orthorhombic CoIr2W [Ama2, no. 40] by HSE06 => D(E) averaged from about 0.2 eV below to about 0.2 eV above E_F 0.534 states/eV per atom
orthorhombic Pt3Ti [Pmmn, no. 59], in the TiNi3 lattice by r²SCAN => D(E) averaged from about 0.2 eV below to about 0.2 eV above E_F 0.355 states/eV per atom